First-principles data

At the LDA on r²SCAN+rVV10 geometries level, a wurtzite Al0.67Sc0.33N(0001) capacitor with short-circuited Mo(110) electrodes (8 cation planes thick, ordered alloy with zigzag chains of the rarer cation, bcc Mo strained to fit the film, abrupt single-domain model, with Ru in place of the metal of the electrode's first plane at its top interface) (remark: not checked against measurements; an electrode reconstructed; such voltages were far off in lab checks, mostly with the wrong sign) shows a built-in voltage (top electron barrier minus bottom, at zero displacement field) of 0.23 V.

At the RPBE on r²SCAN+rVV10 geometries level, a RuAl/Hf0.5Zr0.5O2/RuAl capacitor (polar Pca2_1 (001) film, (110) electrodes, short-circuited) (8 cation planes thick, ordered alloy, CsCl-type RuAl strained to fit the film, abrupt single-domain model, polarization counted from cubic fluorite, with 1/2 O added for each outermost cation at its top interface) (remark: not checked against measurements; such voltages were far off in lab checks, mostly with the wrong sign) shows a built-in voltage (top electron barrier minus bottom, at zero displacement field) of 0.01 V.

At the RPBE on r²SCAN+rVV10 geometries level, a shorted FeCAP made of (001)-oriented Pca21 Hf0.5Zr0.5O2 and W(110) electrodes (8 cation planes thick, ordered alloy, bcc W strained to fit the film, abrupt single-domain model, polarization counted from cubic fluorite, with Zr in place of all the outermost cations at its top interface) (remark: not checked against measurements; such voltages were far off in lab checks, mostly with the wrong sign) shows a built-in voltage (top electron barrier minus bottom, at zero displacement field) of 0.05 V.

According to r²SCAN+rVV10, a wurtzite Al0.67Sc0.33N(0001) film sandwiched between Ti-terminated TiN(111) electrodes under short-circuit conditions (8 cation planes thick, ordered alloy with zigzag chains of the rarer cation, rock-salt TiN strained to fit the film, abrupt single-domain model, with Sc in place of all the outermost cations at its top interface) (remark: not checked against measurements; the electrode is strained by up to 5.6%; carriers spilled into the film in r2SCAN+rVV10, so barriers and fields reflect a pinned band edge, not the interface; such voltages were far off in lab checks, mostly with the wrong sign) has a built-in voltage (top electron barrier minus bottom, at zero displacement field) of -0.71 V.